Task: estimate the r²SCAN result for W4Co2Ni3Be3 (Amm2, #38).
Answer: net moment 0.39 μB/atom

Task: estimate the HSE result for Li5BiI2 (P6_3/mmc, #194).
Answer: computed band gap 2.16 eV

Task: estimate the r²SCAN result for YAgAs (P4/nmm, #129) (spin-restricted).
Answer: energy of formation -1.11 eV/atom

Task: estimate the r²SCAN result for Ni5ZnGaGe (Pmm2, #25).
Answer: energy of formation -0.24 eV/atom

Q: What does GGA-PBE give for Rb2LiGaF6 (R-3m, #166)?
A: The computed band gap is 6.10 eV.

Task: estimate the r²SCAN result for antiperovskite Eu3SnO.
Answer: density 7.82 g/cm³, energy above competing phases -83 meV/atom, cohesive energy 4.27 eV/atom and states at Fermi level 0.46 per eV per atom

Q: What does r2SCAN+U give for CsRbMnF6 (F-43m)?
A: The volume is 18.6 Å³/atom.

Q: What does PBEsol+DMFT at 600 K with a fixed double counting, paramagnetic give for Lu3Co9In2 (Cmmm, #65) (double counting: fixed, kelvin: 600)?
A: The paramagnet's gap by DMFT is 0.0 eV, the mass enhancement by DMFT is 2.2, the electronic heat capacity coefficient γ by DMFT, per formula unit is 160.7 mJ/(mol K²), the paramagnet's largest lasting local moment along one axis by DMFT is 0.7 μB and the largest instantaneous local moment along one axis by DMFT is 1.59 μB.